Calculated properties

## Zn$_3$Al$_2$Se$_6$ [R3, no. 146]
ensemble Monte Carlo (on r2SCAN's valleys corrected by HSE06) results
percentage fall in electron velocity from its maximum on doubling the field: 35 %
peak drift velocity v$_p$ of electrons: 1.57 10⁷ cm/s
electric field to reach 90% of the maximum electron drift velocity: 33 kV/cm
μ$_e$ along the field (Monte Carlo): 530 cm² V⁻¹ s⁻¹
field E$_{peak}$ of maximum electron drift velocity: 44 kV/cm
mean electron energy ⟨E⟩ (F = 100 kV/cm): 0.564 eV

## delafossite cuprous ferrite
r2SCAN+U+rVV10 results
ΔH$_f$: -1.27 eV atom⁻¹
experiment: formation enthalpy = -122.5 kcal/mol (298 K)

## SnC$_2$O$_4$ (tin(II) oxalate) [C2/c, no. 15]
r2SCAN+rVV10 results
ΔH$_f$: -1.26 eV atom⁻¹

## AgMg$_2$InS$_4$ [Cm, no. 8]
G₀W₀@r2SCAN results
fast impact-ionisation onset E$_{onset}$ (electrons, G0W0): 8.17 eV
calculated G₀W₀ QP energy gap taken as input to the ionization rates: 2.03 eV
G_0W_0 lifetime τ$_e$ at E − E$_{CBM}$ = 15 eV: 0.70 fs

## NaI$_3$O$_8$ [P$\bar{4}$, no. 81], gap: HSE06, wavelength: 193, period: 100, width: 30, height: 220
r2SCAN with the gap of HSE06, with independent particles results
film refractive index at 193 nm: 2.27
extinction coefficient k of the film at 193 nm: 1.15

## Ti$_2$GeN [P6$_3$/mmc, no. 194]
r2SCAN, with independent particles results
extinction coefficient k of the film at 365 nm: 2.43
film refractive index at 365 nm: 2.41

## HgTe (mercury telluride) [F$\bar{4}$3m, no. 216], temperature: 300
HSE06 results
relative contribution of four-phonon processes to the scattering of heat-carrying modes at 300 K, from the Boltzmann transport equation with HSE06: 60.5 %
phonon MFP at 50% of cumulative κ$_L$ at 300 K from the HSE06 Boltzmann transport equation: 138.1 nm

## B2 PtAl [Pm$\bar{3}$m, no. 221]
r2SCAN, from the Fermi surface results
mean free-carrier plasma frequency ω$_{pl}$: 8.26 eV

## AgAlTe2 [Ibam]
r2SCAN+rVV10 results
D$_{calc}$: 5.59 g/cm3
energy relative to competing phases: 43 meV atom⁻¹
cohesive energy of the solid: 3.34 eV atom⁻¹

## CaCoSi$_2$O$_6$ [C2/c, no. 15]
Boltzmann equation in the hybrid HSE06 results
remark: without scattering by spins
ratio of maximum to minimum directional lattice thermal conductivity at 300 K from the Boltzmann transport equation with HSE06: 1.84
lowest directional lattice thermal conductivity at 300 K from the Boltzmann transport equation with HSE06: 4.73 W m⁻¹ K⁻¹
orientation-averaged phonon thermal conductivity at 300 K calculated with the HSE06 hybrid functional: 6.21 W m⁻¹ K⁻¹

## Ag$_2$ZnSnS$_4$ (silver zinc tin sulfide) [I$\bar{4}$2m, no. 121]
r²SCAN results
r2SCAN-BTE κ$_l$ ∥ a at 300 K: 1.59 W m⁻¹ K⁻¹
b-axis κ$_l$ at T = 300 K obtained by solving the BTE with the r²SCAN functional: 1.59 W m⁻¹ K⁻¹
κ$_L$,c(300 K) from DFT (r2SCAN) + phonon BTE: 0.87 W m⁻¹ K⁻¹
Λ at κ$_{cum}$/κ$_L$ = 0.5 (r2SCAN phonon BTE, 300 K): 7.4 nm
average lattice thermal conductivity κ$_L$ at 300 K without isotope scattering (Boltzmann transport equation, r2SCAN): 1.36 W m⁻¹ K⁻¹
four-phonon scattering fraction for heat-carrying modes at 300 K from the Boltzmann transport equation with r2SCAN: 31.9 %

## MgCu2 [P63/mmc], (0001) surface
r²SCAN results
E$_{surf}$: 1.43 J/m²

## half-Heusler VCoGe
r2SCAN, of the electrons alone, at long wavelengths results
refractive index anisotropy (Δn): 0.000
RI: 4.994

## SrMg$_2$Zn$_3$ [Cmmm, no. 65]
r²SCAN results
G-modulus: 33 GPa
elastic modulus (E): 80 GPa

## Ga$_3$AsTeSe$_2$ [Cm, no. 8], (010) surface plane
r2SCAN+rVV10 results
valence band maximum below the vacuum level: 5.42 eV

## YGa$_3$N$_4$ [Cm, no. 8]
r²SCAN results
r2SCAN-BTE κ$_l$ ∥ a at 300 K: 20.72 W m⁻¹ K⁻¹
b-axis κ$_l$ at T = 300 K obtained by solving the BTE with the r²SCAN functional: 35.36 W m⁻¹ K⁻¹
κ$_L$,c(300 K) from DFT (r2SCAN) + phonon BTE: 17.77 W m⁻¹ K⁻¹
Λ at κ$_{cum}$/κ$_L$ = 0.5 (r2SCAN phonon BTE, 300 K): 54.8 nm
average lattice thermal conductivity κ$_L$ at 300 K without isotope scattering (Boltzmann transport equation, r2SCAN): 24.72 W m⁻¹ K⁻¹
four-phonon scattering fraction for heat-carrying modes at 300 K from the Boltzmann transport equation with r2SCAN: 3.0 %

## AgIn$_2$AsTe$_2$ [Cc, no. 9]
r2SCAN+rVV10 results
G-modulus: 17 GPa
elastic modulus (E): 46 GPa

## CsLi$_2$P [Pmmn, no. 59]
BSE on r2SCAN results
X-ray linear dichroism (XLD) at the phosphorus K edge: 0.19 Mb
energy of the first P K-edge peak below the conduction band minimum (BSE): -2.9 eV

## HgGa$_2$Se$_2$ [R$\bar{3}$m, no. 166]
r2SCAN+D4 results
mean atomic volume: 26.8 Å³/atom

## CdS (cadmium sulfide) [P6$_3$mc, no. 186]
an optimally tuned hybrid (PBE-based) results
tuned fraction of short-range exact exchange: 32.5 %
mean-square spread of the Wannier orbital chosen for optimal tuning: 2.76 Å²

## Y2BeO4 [Pnma]
r²SCAN results
high-frequency dielectric constant ε$_∞$: 3.52
lowest optical phonon frequency ω$_{opt}$(Γ): 74 cm-1
highest Γ-point phonon frequency including LO–TO splitting: 1093 cm-1

## α-GaPO4 [P3121], temperature: 300
HSE06 results
BTE-calculated κ$_{latt}$ in the direction of easiest heat flow at 300 K (DFT-HSE06): 3.58 W m⁻¹ K⁻¹
directionally averaged lattice thermal conductivity κ$_L$ of the isotopically pure crystal at 300 K from the HSE06 phonon BTE: 2.62 W m⁻¹ K⁻¹
relative contribution of four-phonon processes to the scattering of heat-carrying modes at 300 K, from the Boltzmann transport equation with HSE06: 44.0 %
phonon MFP at 50% of cumulative κ$_L$ at 300 K from the HSE06 Boltzmann transport equation: 31.1 nm
κ$_{lat}$ (a axis, 300 K, HSE06 BTE): 2.14 W m⁻¹ K⁻¹
lattice thermal conductivity along the b axis at 300 K from the Boltzmann transport equation with HSE06: 2.14 W m⁻¹ K⁻¹

## MnCo6Si [Amm2]
r²SCAN results
maximum magnetic moment on an individual atom: 3.32 Bohr magnetons
saturation magnetization: 1.82 T
absolute spin polarisation at the Fermi level: 51 %
min(E$_{non}$-FM) − E$_{FM}$: 123 meV per magnetic atom

## MgHgSi2P4 [I-4], temperature: 300, mass of: Hg, mass: 68.2
Boltzmann equation in r2SCAN, with Hg's mass set to 68.2 results
relative coherence contribution to the lattice thermal conductivity at 300 K (BTE, r2SCAN, one element's mass changed): 1.36 %
r2SCAN BTE 4ph share of heat-carrying phonon scattering at T = 300 K with mass substitution on one element: 14.3 %
phonon mean free path at 50% cumulative lattice thermal conductivity at 300 K (BTE, r2SCAN, one element's mass changed): 173.4 nm
κ$_L$ along a at 300 K (BTE, r2SCAN, one element's mass modified): 9.51 W m⁻¹ K⁻¹
κ$_l$,b (300 K, BTE, r2SCAN, mass substitution on one element): 9.51 W m⁻¹ K⁻¹
c-axis lattice thermal conductivity at 300 K from the Boltzmann transport equation in r2SCAN with the atomic mass of one element altered: 9.25 W m⁻¹ K⁻¹

## TbFeB [Pnma, no. 62], wavelength: 633, thickness: 10
r²SCAN results
minimum plasma energy over polarizations: 1.19 eV
E$_p$,mid/E$_p$,max of the three principal plasma energies: 0.52
optical reflectivity at a wavelength of 633 nm: 52 %
plasmonic quality factor −ε$_1$/ε$_2$ at 633 nm: 0.02
lightness L*: 75
a*: 1

## Cd$_3$SeS$_2$ [Imm2, no. 44], temperature: 300, grain: 20
Boltzmann equation in the hybrid HSE06 results
average κ$_L$ at 300 K (HSE06, BTE): 11.07 W m⁻¹ K⁻¹
lowest directional lattice thermal conductivity at 300 K from the Boltzmann transport equation with HSE06: 10.67 W m⁻¹ K⁻¹
ratio of maximum to minimum directional lattice thermal conductivity at 300 K from the Boltzmann transport equation with HSE06: 1.06
mode-averaged relative phonon linewidth ⟨Γ/ω⟩ (HSE06 + BTE, 300 K): 1.75 %
ratio of coherences' conductivity κ$_C$ to total lattice thermal conductivity at 300 K (Boltzmann equation, HSE06): 0.88 %
isotropically averaged κ$_{ph}$ for 20 nm grains at 300 K at the HSE06 level: 1.85 W m⁻¹ K⁻¹

## KSr$_6$ [R$\bar{3}$, no. 148]
r²SCAN results
remark: the magnetic order is undecided
magnetic moment per atom: 0.05 μ_B/atom

## SnO$_2$ (tin dioxide) [I$\bar{4}$2d, no. 122]
HSE06 results
calculated band gap: 4.01 eV
experiment: SnO2 (rutile, P42/mnm): band gap = 3.7 eV

## ZrNbC2 [R-3m]
time-dependent r2SCAN results
main EELS peak energy (TDDFT): 22.5 eV

## Y2InGa2 [P4/mbm], (210) surface
r²SCAN results
electron work function: 4.14 eV

## ZrGe2O6 [P-31m]
an optimally tuned hybrid with spin-orbit coupling results
calculated band gap: 6.05 eV

## Pt$_2$InTe$_3$ [P$\bar{3}$m1, no. 164]
r2SCAN+rVV10, harmonic results
single-axis r.m.s. atomic displacement √⟨u²⟩ of Te at T = 298 K (r2SCAN with van der Waals correction): 0.0879 angstrom